Computed values

We ran r2SCAN + spin-orbit coupling on SrGa<sub>2</sub>As<sub>2</sub> (space group P2/m) (remark: The undoped crystal's own electrons and holes change the coefficient by 10 μV/K or more up to 10¹⁹ per cm³ at 900 K, and the second set's often at heavier doping and lower temperature too. Those values hang on the gap, and on giving electrons and holes the same relaxation time. r2SCAN usually makes a gap too narrow. HSE06 gives these bands a gap of 0.83 eV) and found that its Seebeck coefficient at zero doping and 300 K with 1/τ(E) ∝ DOS(E) is -891 μV/K, its Seebeck coefficient at zero doping and 600 K with 1/τ(E) ∝ DOS(E) is -451 μV/K and its Seebeck coefficient at zero doping and 900 K with 1/τ(E) ∝ DOS(E) is -264 μV/K.
When In<sub>3</sub>SbS<sub>6</sub> (space group P2<sub>1</sub>/m) is calculated with r2SCAN + spin-orbit coupling, the Seebeck coefficient at zero doping and 900 K with 1/τ(E) ∝ DOS(E) is -793 μV/K.
We ran HSE06 + spin-orbit coupling on TlC<sub>3</sub>H<sub>2</sub>Se (space group P-1) and found that its Seebeck coefficient at zero doping and 900 K with 1/τ(E) ∝ DOS(E) is -576 μV/K.
When Pt3Si (space group Pnma) is calculated with r2SCAN + spin-orbit coupling (remark: The undoped crystal's own electrons and holes change the coefficient by 10 μV/K or more up to 10²¹ per cm³ at 300 K, up to 10²¹ at 600 K and up to 10²¹ at 900 K, and the second set's often at heavier doping and lower temperature too. Those values hang on the overlap, and on giving electrons and holes the same relaxation time), the Seebeck coefficient at zero doping and 300 K with 1/τ(E) ∝ DOS(E) is 6 μV/K, the Seebeck coefficient at zero doping and 600 K with 1/τ(E) ∝ DOS(E) is 2 μV/K and the Seebeck coefficient at zero doping and 900 K with 1/τ(E) ∝ DOS(E) is -2 μV/K.
We ran HSE06 + spin-orbit coupling on HfS<sub>2</sub> (space group R-3m) and found that its Seebeck coefficient at zero doping and 900 K with 1/τ(E) ∝ DOS(E) is -220 μV/K.
We ran HSE06 + spin-orbit coupling on CsAuTe (space group Pmma) and found that its Seebeck coefficient at zero doping and 900 K with 1/τ(E) ∝ DOS(E) is -853 μV/K.
We ran HSE06 + spin-orbit coupling on CdZnO<sub>2</sub> (space group Pmn2<sub>1</sub>) and found that its Seebeck coefficient at zero doping and 900 K with 1/τ(E) ∝ DOS(E) is -790 μV/K.
We ran HSE06 + spin-orbit coupling on As2SeS2 (space group P21/c) and found that its Seebeck coefficient at zero doping and 900 K with 1/τ(E) ∝ DOS(E) is -898 μV/K.
When Ag2CdSiS4 (space group Pmn21) is calculated with r2SCAN + spin-orbit coupling, the Seebeck coefficient at zero doping and 900 K with 1/τ(E) ∝ DOS(E) is -851 μV/K.
When ε-TaN (space group P-62m) is calculated with r2SCAN + spin-orbit coupling (remark: The undoped crystal's own electrons and holes change the coefficient by 10 μV/K or more up to 10²⁰ per cm³ at 300 K, up to 10²¹ at 600 K and up to 10²¹ at 900 K, and the second set's often at heavier doping and lower temperature too. Those values, of which some even have their sign reversed, hang on the overlap, and on giving electrons and holes the same relaxation time. r2SCAN can close a real gap. HSE06 gives these bands no gap), the Seebeck coefficient at zero doping and 300 K with 1/τ(E) ∝ DOS(E) is 6 μV/K, the Seebeck coefficient at zero doping and 600 K with 1/τ(E) ∝ DOS(E) is 13 μV/K and the Seebeck coefficient at zero doping and 900 K with 1/τ(E) ∝ DOS(E) is 18 μV/K.
We ran r2SCAN + spin-orbit coupling on Ca<sub>2</sub>Sc<sub>2</sub>Si<sub>2</sub>O (space group I4/mmm) (remark: The undoped crystal's own electrons and holes change the coefficient by 10 μV/K or more up to 10²⁰ per cm³ at 300 K, up to 10²⁰ at 600 K and up to 10²¹ at 900 K, and the second set's often at heavier doping and lower temperature too. Those values, of which some even have their sign reversed, hang on the overlap, and on giving electrons and holes the same relaxation time. r2SCAN can close a real gap) and found that its Seebeck coefficient at zero doping and 300 K with 1/τ(E) ∝ DOS(E) is 31 μV/K, its Seebeck coefficient at zero doping and 600 K with 1/τ(E) ∝ DOS(E) is 46 μV/K and its Seebeck coefficient at zero doping and 900 K with 1/τ(E) ∝ DOS(E) is 42 μV/K.
When In<sub>2</sub>SiS<sub>3</sub> (space group P-1) is calculated with r2SCAN + spin-orbit coupling (remark: The undoped crystal's own electrons and holes change the coefficient by 10 μV/K or more up to 10¹⁸ per cm³ at 900 K, and the second set's often at heavier doping and lower temperature too. Those values hang on the gap, and on giving electrons and holes the same relaxation time. r2SCAN usually makes a gap too narrow. HSE06 gives these bands a gap of 1.02 eV), the Seebeck coefficient at zero doping and 600 K with 1/τ(E) ∝ DOS(E) is 269 μV/K and the Seebeck coefficient at zero doping and 900 K with 1/τ(E) ∝ DOS(E) is 225 μV/K.